## otherwise clean (110)-oriented GaAs surface, reaction AsH2C(CH3)3(g) + Cl* → AsHC(CH3)3* + HCl(g) (exchange with a surface group; the molecule's H atom bonds to the surface group's Cl atom, and the rest of the molecule stays on the surface) at a surface Ga atom, H bonded to a neighbouring As, A = 1.35 nm² per cell
HSE06-D3(BJ)//r2SCAN+rVV10 results
remark: not checked against measurements; no saddle was found
surface reaction barrier from the adsorbed reactant, E_act: 1.91 eV

## one Cl atom on free-standing monolayer h-BN with a single N vacancy, the relaxed defect's two sides differ, and one is called the upper, where it lands from above
r2SCAN+rVV10 results
highest harmonic normal-mode frequency of the guest with all host atoms fixed: 361 1/cm
ω_harm of the guest (2nd highest mode, fixed sheet): 155 1/cm
harmonic wavenumber ν̃ of the 3rd highest guest mode (rigid sheet): 119 1/cm

## bare Ge(100) in the p(2×2) buckled-dimer reconstruction, Hf atom (in C6H18HfN3; bonded to 2 N and 2 H, and to 2 Ge of the surface) of the adsorbed product of the step Hf(NMe2)3* → Hf(NMe2)2* + NMe2* (earlier: Hf(NMe2)4 dissociates at its bond to NMe2), θ = 0.78 nm⁻²
r2SCAN ΔSCF on r2SCAN+rVV10 geometries results
remark: not checked against measurements; the product may have lower forms; less sure for a transition metal in a compound
initial-state part of the Hf 4f7/2 binding-energy shift relative to Hf bonded to 4 N in gaseous Hf(NMe2)4: 3.06 eV

## solid Mn(C11H25NPTe)2 (C11H25NPTe has SMILES CC(C)[N-]P(=[Te])(C(C)(C)C)C(C)(C)C), P21/c phase, molecular solid, 4 formula units in each primitive cell
r2SCAN+rVV10//rev-vdW-DF2 results
remark: the same calculation in rev-vdW-DF2 missed its lab check on differences between like compounds; the crystal's bond lengths may be wrong, to judge by measurements
ΔE_sub (static, no vibrations): 154.1 kJ mol⁻¹
ΔH_sub(298 K) estimated as ΔE_static − 2RT: 149.2 kJ mol⁻¹

## amorphous In-Ga-Zn oxide (In:Ga:Zn = 1:3:6), Zn atom (bonded to 4 O at 1.91 to 2.06 Å), defect-free, quenched sample 8
r2SCAN meta-GGA results
remark: such values missed their lab check; a learned potential made the glass
⁶⁷Zn quadrupolar coupling constant C_Q: -21.9 MHz
ηQ: 0.30

## otherwise hydrogen-covered GaN(0001) surface, reaction Zn(C2H5)2(g) + NH2* → NH(ZnC2H5)* + C2H6(g) (exchange with a surface group; the two bonds swap partners) at a surface Ga atom, fractional H surface coverage 0.75, Ga-H at a neighbouring site, slab supercell with 1.05 nm² surface area per side
rev-vdW-DF2//r2SCAN+rVV10 results
remark: not checked against measurements; a barrierless path may exist; a higher saddle may lie on the way; the saddle covers only a later part of the step; the surface rearranged as it relaxed
forward barrier from the beginning of the reaction path: 1.51 eV
apparent barrier referenced to separated reactants: -0.55 eV
effective energy barrier including the desorption step (largest climb from any state to any later state): 1.51 eV

## Ni substituting for W adjacent to V_S in free-standing monolayer 2H-WS2
rev-vdW-DF2 results
remark: such values missed their lab check
(1+/0) defect level above the top of the valence band: 0.14 eV
(1+/0) defect level below the bottom of the conduction band: 1.72 eV
vacuum-referenced (+1/0) charge transition level: -5.79 eV
(0/1-) defect level above the top of the valence band: 1.39 eV
(0/1-) defect level below the bottom of the conduction band: 0.47 eV
vacuum-referenced (0/-1) charge transition level: -4.54 eV

## a-TiSi2O6, reaction Ti-O + NH3 → Ti-NH2 + H-O of one molecule with one Ti-O bond, for one representative 1.79 Å Ti–O bond, attacked Ti coordinated by 5 O, leaving O by 2 Ti, Ti–O–Ti angle 120°
PBE0-D3(BJ) on r2SCAN+rVV10 geometries results
remark: barely checked against measurements; a learned potential made the glass; probably about 0.2 eV too low, to judge by coupled cluster on molecules; the search is unsure in glasses with a metal; the attacked bond doesn't fully break; a higher saddle may lie on the way
barrier height ΔE‡ relative to the infinitely separated molecule and glass: 1.07 eV

## Ru(0001) covered by a quarter monolayer of hcp-hollow O in a (2×2) structure, gain peak (mostly the C-H stretch of CH3 bonded to N; the 3rd highest in wavenumber of 3 such) in the infrared difference spectrum (after less before, reacting groups only, field normal to the surface, 20 cm-1 line width) of the step Hf(NMe2)4 → Hf(NMe2)3* + NMe2*, simulation cell of 1.0 nm²
r2SCAN+rVV10 results
remark: not checked against measurements; the product may have lower forms
integrated absorption intensity A gained per cell, as for one IR line of equal height: 2.5 km/mol

## amorphous InGaZnO4, Ga atom (bonded to 4 O; to 5 O without the defect; 2.29 Å from the defect) at an O vacancy (charge +2; the missing O was bonded to 2 In and 2 Ga; nearest metals In at 2.2 Å, Ga at 2.3 Å, Ga at 2.4 Å, In at 2.7 Å and Ga at 3.3 Å)
HSE06 on r2SCAN geometries results
remark: such values missed their lab check; a learned potential made the glass
⁷¹Ga quadrupole coupling C_Q (eQV_zz/h): 11.6 MHz

## Br-for-H exchanged 4H-SiC(000-1) (1.0 per nm²) starting from one H on every top C, cell area 0.98 nm²
RPBE//r2SCAN+rVV10 results
remark: on the hexagonally stacked one of this polytype's two terraces; r2SCAN+rVV10 missed its lab check on level shifts
vacuum level offset between the modified and unmodified surfaces (modified minus unmodified), referenced to the bulk-like region of the slab: 0.45 eV

## hydroxylated hexagonal La2O3(0001) (10.0 OH nm⁻²), reaction O-H* + O-Ta(NMe2)4* → (O)2Ta(NMe2)3* + HNMe2 (later ligand exchange; following O-H* + Ta(NMe2)5 → O-Ta(NMe2)4* + HNMe2; the grafted Ta is bonded to one O of the surface), surface supercell of 1.20 nm²
r2SCAN+rVV10 results
d(Ta-O) of the new bond, product: 2.02 Å